Computed values

Crystal	Case	Method	Remark	C_Q(¹¹⁵In) [MHz]
a-InGaZnO4	In atom (bonded to 6 O; 3.60 Å from the defect) at an O vacancy holding two H (charge +2; as one H on metal and a hydroxyl; the missing O was bonded to 2 Ga and 1 Zn; nearest metals Ga at 1.8 Å, Ga at 1.9 Å, Zn at 2.5 Å, Zn at 3.9 Å and Ga at 3.9 Å)	LAK on r²SCAN geometries	such values missed their lab check, which had only other elements; a learned potential made the glass	-122